1. the aqueous cleavage of the Si-Br bond of Si(SiH3)3-Br (a cluster model of silicon after a halogen's etch) by OH⁻, 6 further explicit waters, etchant at 1 mol/L, direct path with no adduct: ωB97M-V/C-PCM//B3LYP-D4 (remark: this method missed its lab check; no saddle was found, so a constrained structure stands in for it) Gibbs energy of the transition state relative to the separated reactants (Si-O forms, Si-Br breaks and 2 H transfers, 25 °C) 32.4 kJ/mol